compound  space group  system  method  remark  result
wurtzite GaN  P63mc  F on N's site next to Mg on Ga's site, charge 0, spin 1/2, about C1 symmetry  HSE06  this charge is never the stable one  total net spin on fluorine atoms 0.13 electrons; total net spin on gallium atoms 0.50 electrons; total net spin on magnesium atoms 0.03 electrons; total net spin on nitrogen atoms 0.34 electrons
HfO2  Pca21  F on O's site next to F on O's site, charge -1, spin 1/2, on the O site with 3 Hf at a mean 2.10 Å and the O site with 4 Hf at a mean 2.18 Å, about C1 symmetry  r2SCAN on HSE06 geometries  this charge is never the stable one; the electron may be partly the host's own  total net spin on fluorine atoms 0.02 electrons; total net spin on hafnium atoms 0.69 electrons; total net spin on oxygen atoms 0.29 electrons
monoclinic ZrO2  P21/c  N on O's site next to interstitial F, charge -1, spin 1/2, on the O site with 3 Zr at a mean 2.09 Å, about C1 symmetry  PBEsol on HSE06 geometries  this charge is never the stable one  total net spin on fluorine atoms 0.10 electrons; total net spin on nitrogen atoms 0.72 electrons; total net spin on oxygen atoms 0.17 electrons; total net spin on zirconium atoms 0.02 electrons